Calculated properties

With r²SCAN, we obtain for substitutional Au on the W site in amorphous WSi2 (arithmetic mean over sites) (remark: a learned potential made the glass) a QTAIM charge of Au of -0.97 e, a volume of the Bader basin of Au of 19.9 Å3, a local moment on the Au atom of 0 μB and a d_min(Au–X), X = any neighbouring atom of 2.48 Å.
With DD-PBE0 on HSE06 geometries, we obtain for Al on Hf's site next to La on Hf's site in monoclinic HfO2 (P21/c) (charge -1, spin 1/2, about C1 symmetry, nucleus: O with 1 O at 2.11 Å and 3 Hf at 2.12 to 2.15 Å, 2.11 Å from the atom with the most spin) (remark: this charge is never the stable one) a ¹⁷O isotropic hyperfine coupling constant of -72.5 MHz, an anisotropic part b of the ¹⁷O hyperfine interaction (A∥ = a_iso + 2b) of -79.0 MHz, a nuclear quadrupole coupling constant of ¹⁷O of -6.56 MHz and an integrated spin magnetization in the atom's Voronoi volume of 0.477 electrons.
With r2SCAN+rVV10, we obtain for CF4 adsorbed on bare hexagonal La2O3(0001) (molecularly adsorbed at 0.83 per nm²) a surface deformation energy of 0.00 eV, an adsorbate distortion energy of 0.00 eV, a ΔE_int of the deformed adsorbate and slab of -0.29 eV, a nonlocal dispersion component of E_ads of -0.17 eV, a change in zero-point energy upon adsorption of 0.01 eV and a highest normal-mode wavenumber of the adsorbate in the harmonic approximation of 1249 cm⁻¹.
With r2SCAN-D4/SMD//B3LYP-D4 with no outer waters, we obtain for F⁻ binding to [GeF(H2O)2]⁺ in water (giving [GeF2(H2O)] + H2O) (remark: the same calculation in ωB97M-V/SMD missed its lab check; the method's mean absolute error on like measurements is 10.1 log units) a decadic logarithm of the complexation constant at 25 °C of 25.6.
Calculations on the reaction CH2CH* → C2H2* + H* on Al/Cu-terminated η2-CuAl(001) (axes b < c < a) with RPBE//rev-vdW-DF2 (remark: not checked against measurements) yield a ΔrE for separately adsorbed species of 0.18 eV.
With a mean-field microkinetic model on optB88-vdW//rev-vdW-DF2 (worse than guessing on published processes), we obtain for thermally driven ALD of Rh on rhodium (100) by successive doses of (1,5-cyclooctadiene)(2,4-pentanedionato)rhodium, O3 and H2 (doses: 10 Pa for 2 s then 100 Pa for 10 s then 100 Pa for 10 s, with 5 s purges, acac: acetylacetonate, cod: 1,5-cyclooctadiene) (remark: this model missed its lab check; the model has no sink for the precursor's carbon, so any that stays limits growth; saturation is unsure, as dense layers rebuild the surface; self-limited growth) a net number of Rh atoms deposited per unit area per cycle at 200 °C of 1.5 atoms/nm², a net number of Rh atoms deposited per unit area per cycle at 300 °C of 1.4 atoms/nm² and a net number of Rh atoms deposited per unit area per cycle at 400 °C of 1.2 atoms/nm².
Calculations on W substituting for Ni at the Σ9 (221)[1-10] symmetric tilt grain boundary in CsCl-type NiAl (one solute atom per 0.74 nm²) with RPBE (remark: not checked against measurements; the cut leaves faces that lie above the crystal's plain ones) yield a Rice-Wang change in work of separation per solute atom, solute at its most stable site on either fracture surface (negative if embrittling) of 0.19 eV.
With r2SCAN+rVV10, we obtain for a free-standing (0001) film of 7 cation layers cut from wurtzite (P63mc) AlN (2×2 cell, with 3 × (OH⁻ added on the positive face and H⁺ added on the negative face), doped with 1 Y for Al per 33 Å² cell, dopants in the middle layers) (remark: not checked against measurements; sensitive to the arrangement of H; its sign can depend on which middle layer the dopants took) a vacuum-level offset of the doped film minus that of the undoped film (positively polarized surface relative to negatively polarized surface) of -0.20 eV.